{"formula": "non-crystalline Hf₀.₈₇Y₀.₁₃O₁.₃₃₆N₀.₃₉₉", "xc": "r²SCAN", "remark": "a learned potential made the glass", "static dielectric constant ε0": 19.9}
{"formula": "non-crystalline (HfO₂)₀.₇₉(ZrO₂)₀.₂₁", "xc": "r²SCAN", "remark": "a learned potential made the glass", "static dielectric constant ε0": 19.0}